compound & symmetry & system & theory & theoretical bandgap energy [eV] \\
\hline
Ag5Au2 & I4/mmm & +1% biaxial strain in the (100) plane & HISS & 0.00 \\
FMg₆NSiSn & #216 & -0.8% [111] uniaxial strain & HSE06 & 0.00 \\